Simulation summary

1. Ca2Ge (space group Pnma), La on Ca's site, site 4c at 0.02 0.25 0.18, in the growth that favours it most: r2SCAN with HSE06 band edges formation energy for EF in the middle of the band gap 0.08 eV
2. benzene chromium tricarbonyl (space group P21/m, #11), O vacancy, site 4f at 0.43 0.06 0.28, in equilibrium with the phases into which the crystal would decompose: r2SCAN+rVV10 with HSE06 band edges formation energy for EF in the middle of the band gap 3.12 eV
3. BaCa(CO3)2 (space group P21/m), Cl on O's site, site 2e at 0.64 0.25 0.51, in the growth that favours it most: r2SCAN with HSE06 band edges (remark: further charges may be stable) formation energy for EF in the middle of the band gap 3.22 eV
4. olivine-type Mg2SiS4 (space group Pnma, #62), Al substitutional on Si, in the growth that favours it most: r2SCAN with HSE06 band edges (remark: further charges may be stable) formation energy for EF in the middle of the band gap -0.22 eV
5. MgZn3S4 (magnesium zinc sulfide) (space group I-42m, #121), Li substitutional on Mg, in the growth that favours it most: r2SCAN with HSE06 band edges formation energy for EF in the middle of the band gap -0.12 eV
6. 2H-barium nickelate, N substitutional on O, in the growth that favours it most: r2SCAN with HSE06 band edges formation energy for EF in the middle of the band gap 3.31 eV
7. quartz-type boron arsenate (space group P3121, #152), interstitial As, in the growth that favours it most: r2SCAN with HSE06 band edges (remark: further charges may be stable) formation energy for EF in the middle of the band gap 5.38 eV
8. Mg3CdTe4 (magnesium cadmium telluride) (space group P-43m, #215), Mg on the Cd site, in the growth that favours it most: r2SCAN+rVV10 with HSE06 band edges formation energy for EF in the middle of the band gap -0.01 eV
9. BaMgTe2 (barium magnesium telluride) (space group Pnma, #62), Ba vacancy, in the growth that favours it most: r2SCAN+rVV10 with HSE06 band edges (remark: further charges may be stable) formation energy for EF in the middle of the band gap 0.34 eV
10. Sn3GeO8 (space group Immm, #71), Ge vacancy, in the growth that favours it most: r2SCAN with HSE06 band edges (remark: further charges may be stable) formation energy for EF in the middle of the band gap 8.61 eV
11. AgMg2InS4 (silver magnesium indium sulfide) (space group I-42m, #121), N substitutional on S, in the growth that favours it most: r2SCAN with HSE06 band edges formation energy for EF in the middle of the band gap 3.41 eV
12. K2NiF4-type calcium orthogermanate (space group I4/mmm, #139), O vacancy, site 4e at 0 0 0.16, in the growth that favours it most: r2SCAN with HSE06 band edges (remark: further charges may be stable) formation energy for EF in the middle of the band gap 1.07 eV